[r²SCAN, of the electrons alone, at long wavelengths] Ga2N4Ra3 [#52]: real part of the refractive index = 2.570, birefringence magnitude = 0.115
[r²SCAN, of the electrons alone] thiogallate-type Al2CdS4: real part of the refractive index = 2.156, birefringence magnitude = 0.028
[r²SCAN, of the electrons alone, at long wavelengths] ClNbO4 [#4]: real part of the refractive index = 2.131, birefringence magnitude = 0.335
[r²SCAN, of the electrons alone] N3NaZr2 [#8]: real part of the refractive index = 2.881, birefringence magnitude = 0.184